Simulation summary

With PET-OMAD-S (machine-learned potential), we obtain for ordered Cd0.2Zn0.8S0.6Te0.4 (space group R3m, no. 160) (remark: without LO-TO splitting) an ω_max(Γ) of 325 cm-1.

With PET-OMat-S+D3(BJ) (machine-learned potential), we obtain for ordered In0.75Al0.25P0.75Sb0.25 (space group Pmm2, no. 25) (ε_biax = +3% in the (100) plane) (remark: without LO-TO splitting) an ω_max(Γ) of 363 cm-1.

With PET-MAD-S 1.6 (machine-learned potential), we obtain for Ta2NbN3 (space group P6_3/mmc, no. 194) (remark: without LO-TO splitting) an ω_max(Γ) of 545 cm-1.

Calculations on La3P2O (space group Immm, no. 71) with PBEsol (remark: without LO-TO splitting) yield an ω_max(Γ) of 286 cm-1.

With SevenNet-0 (machine-learned potential), we obtain for BeAg2TiSe4 (space group I-4, no. 82) (at a pressure of 1 GPa) (remark: without LO-TO splitting) an ω_max(Γ) of 461 cm-1.

Calculations on MgHgZnTe3 (space group Pmm2, no. 25) with PET-OMat-S (machine-learned potential) (remark: without LO-TO splitting) yield an ω_max(Γ) of 279 cm-1.

With MACE-MPA-0 (machine-learned potential), we obtain for ordered In0.25Al0.75Sb0.25As0.75 (space group Pm, no. 6) (remark: without LO-TO splitting) an ω_max(Γ) of 336 cm-1.

Calculations on CoNiGe4 (space group R-3m) (at 5 GPa) with PBEsol (remark: without LO-TO splitting) yield an ω_max(Γ) of 264 cm-1.

With r2SCAN, we obtain for ordered RbMg0.5Cd0.5F3 (space group Fm-3m, no. 225) (remark: without LO-TO splitting) an ω_max(Γ) of 496 cm-1.

With PBEsol, we obtain for MgPd5Te (space group P4/mmm, no. 123) (remark: without LO-TO splitting) an ω_max(Γ) of 268 cm-1.

With PBEsol, we obtain for Pd3Zn2Al (space group Cmmm, no. 65) (in the unit cell of Cu3Zn2Al) (remark: without LO-TO splitting) an ω_max(Γ) of 353 cm-1.

With PBEsol, we obtain for Sr2ThLi2Se5 (space group C2/m, no. 12) (in the unit cell of Sr2ThLi2S5) (remark: without LO-TO splitting) an ω_max(Γ) of 478 cm-1.

With PBEsol, we obtain for Al6P3As2Sb (space group P3m1, no. 156) (remark: without LO-TO splitting) an ω_max(Γ) of 451 cm-1.

Calculations on Hg3ZnSe4 (space group R3m) (+1% biaxial strain in the (11-20) plane) with MACE-MPA-0 (machine-learned potential) (remark: without LO-TO splitting) yield an ω_max(Γ) of 192 cm-1.

With PET-OMAD-S (machine-learned potential), we obtain for rhombohedral BiAlO3 (space group R3c) (remark: without LO-TO splitting) an ω_max(Γ) of 713 cm-1.

With PET-OMAD-S (machine-learned potential), we obtain for Ga2AlSbAs2 (space group Cm, no. 8) (remark: without LO-TO splitting) an ω_max(Γ) of 343 cm-1.

Calculations on CsRb2InBr3Cl (space group Pm, no. 6) (ε_biax = -0.8% in the (001) plane) with PBEsol (remark: without LO-TO splitting) yield an ω_max(Γ) of 136 cm-1.

Calculations on HgB2C8N8 (space group P-3m1, no. 164) (ε_biax = -1.5% in the (0001) plane) with PET-MAD-S 1.6+D3(BJ) (machine-learned potential) (remark: without LO-TO splitting) yield an ω_max(Γ) of 2212 cm-1.

With PBEsol, we obtain for PdAu2Zn2 (space group R-3m, no. 166) (at a pressure of 6 GPa) (remark: without LO-TO splitting) an ω_max(Γ) of 199 cm-1.

Calculations on RuN2 (space group Pnnm) (at 3 GPa) with PET-OMAD-S (machine-learned potential) (remark: without LO-TO splitting) yield an ω_max(Γ) of 999 cm-1.

With PBEsol, we obtain for LiYS2 (space group I4_1/amd, no. 141) (+1.6% biaxial (001) strain at constant perpendicular cell length) (remark: without LO-TO splitting) an ω_max(Γ) of 266 cm-1.

Calculations on PdO2 (palladium dioxide) (space group R-3m, no. 166) (in the unit cell of NiO2) with optPBE-vdW (remark: without LO-TO splitting) yield an ω_max(Γ) of 616 cm-1.

With PBEsol, we obtain for KHI2 (space group I4/mcm) (remark: without LO-TO splitting) an ω_max(Γ) of 896 cm-1.

With MACE-MPA-0 (machine-learned potential), we obtain for Ta3Cr (space group Immm, no. 71) (in the unit cell of V3Cr) (remark: without LO-TO splitting) an ω_max(Γ) of 370 cm-1.